DFT results

NaWSbO6 in Imma by hybrid DFT (HSE06) → computed minimum direct energy gap 4.45 eV, computed SOC-corrected band gap 4.26 eV, computed spin-orbit-corrected direct band-gap energy 4.34 eV
PbLiFrO3 in P2_1/m by DFT (r2SCAN) → average Fr Bader charge 0.86 e, average Li Bader charge 0.88 e, average Pb Bader charge 2.00 e, average O Bader charge -1.25 e
CaNiF6 in R-3 by r2SCAN+U shifted to the HSE06 gap → index of refraction at 589 nm for light polarized perpendicular to the c-axis 1.71, refractive index along the c axis at 589 nm 1.73
Ga2InN3 in Cc by DFT (r2SCAN) → elastic constant C11 322 GPa, elastic constant C12 118 GPa, elastic constant C13 86.4 GPa, elastic constant C22 323 GPa, elastic constant C23 89.8 GPa, elastic constant C33 338 GPa
HfAsS in Immm by DFT (r2SCAN) → orbital-resolved DOS at EF for Hf 5d (eV⁻¹ per Hf atom) 0.29, orbital-resolved DOS at EF for As 4s (eV⁻¹ per As atom) 0.006, orbital-resolved DOS at EF for As 4p (eV⁻¹ per As atom) 0.14, orbital-resolved DOS at EF for S 3p (eV⁻¹ per S atom) 0.047
Fe3MnHf2 in R-3m by DFT (r2SCAN) → logarithmic derivative of the magnetic moment with respect to volume 1.29, B 149 GPa
Bi2InPd7Sb2 in C2/m by DFT (r2SCAN) → orbital-resolved DOS at EF for Pd 4d (eV⁻¹ per Pd atom) 0.20, orbital-resolved DOS at EF for In 5s (eV⁻¹ per In atom) 0.074, orbital-resolved DOS at EF for In 5p (eV⁻¹ per In atom) 0.24, orbital-resolved DOS at EF for Bi 6s (eV⁻¹ per Bi atom) 0.031, orbital-resolved DOS at EF for Bi 6p (eV⁻¹ per Bi atom) 0.63, orbital-resolved DOS at EF for Sb 5s (eV⁻¹ per Sb atom) 0.057
Ag6HfY in Pmm2 by DFT (r2SCAN) → Re(ε) at 633 nm -1.6, imaginary permittivity ε″ at 633 nm 15
CuCoMg in Imma by DFT (r2SCAN) → size of the Co NMR quadrupolar coupling CQ 35.6 MHz, highest nuclear quadrupole resonance frequency of cobalt 7.14 MHz, Cu-site Vzz -6.23 ×10²¹ V/m², quadrupole asymmetry parameter for copper 0.05, size of the Cu NMR quadrupolar coupling CQ 33.2 MHz, highest nuclear quadrupole resonance frequency of copper 16.6 MHz
PdPtGe2 in P-3m1 by DFT (r2SCAN) → orbital-resolved DOS at EF for Pd 4d (eV⁻¹ per Pd atom) 0.32, orbital-resolved DOS at EF for Pt 5d (eV⁻¹ per Pt atom) 0.31, orbital-resolved DOS at EF for Ge 4s (eV⁻¹ per Ge atom) 0.090, orbital-resolved DOS at EF for Ge 4p (eV⁻¹ per Ge atom) 0.44
RuNi6Ca3B2 in R-3m by DFT (r2SCAN) → R at λ = 450 nm 50 %, R at λ = 550 nm 52 %, R at λ = 633 nm 60 %, R at λ = 650 nm 61 %
Sn2FeBa3O9 in P-3m1 by r2SCAN+U → local magnetic moment on Fe 3.68 Bohr magnetons
ordered Sr0.75Ca0.25Zn2 in R3m by DFT (r2SCAN) → Ca-site Vzz 0.08 ×10²¹ V/m², quadrupole asymmetry parameter for calcium 0.00, size of the Ca NMR quadrupolar coupling CQ 0.080 MHz, highest nuclear quadrupole resonance frequency of calcium 0.017 MHz
NbAuGa in P21/m by DFT (r2SCAN) → average volume of niobium atoms by Bader partitioning 16.0 Å3, average volume of gold atoms by Bader partitioning 19.6 Å3, average volume of gallium atoms by Bader partitioning 15.2 Å3
ordered Hf0.875Zr0.125O2 in P1 by r2SCAN with spin–orbit coupling → energy separation of the spin-split valence bands 1 meV, valence-band spin-splitting strength αv 0.06 eV Å, CB spin splitting 59 meV
C15H16N5O3 in P-1 by r2SCAN+rVV10 → cell volume per atom 9 A^3/atom